At the hybrid DFT (HSE06) level, Sc2MnZrO6 (space group R3) shows a net magnetic moment of 0.5 μB per atom.
At the MS0 level, NiFe3O6 (space group Cmmm, no. 65) shows a net magnetic moment of 0.5 μB per atom.
At the MS-PBEl level, Pt5Ni2 (space group I4/mmm, no. 139) (+1.5% axial strain in the [110] direction) shows a net magnetic moment of 0.3 μB per atom.
According to r²SCAN+D3(BJ), V4S6TeSe (space group P1, no. 1) has a net magnetic moment of 0.3 μB per atom.
According to PBEsol+SOC, MnCo3Ga2 (space group P-3m1, no. 164) (pressure: 6 GPa) has a net magnetic moment of 0.7 μB per atom.
At the AM05 level, Mn2Au10AlIn (space group I4/mmm, no. 139) (magnetic ordering: ferromagnetic) shows a net magnetic moment of 0.6 μB per atom.
At the hybrid DFT (HSE06) level, UNi2Si2 (space group P4/nmm, no. 129) shows a net magnetic moment of 0.5 μB per atom.
According to DFT-PBEsol, Mn3FeCo4 (space group P4/mmm, no. 123) (remark: doubtful: a reported test of magnetic order or of stability may not show what is said of it) has a net magnetic moment of 2.1 μB per atom.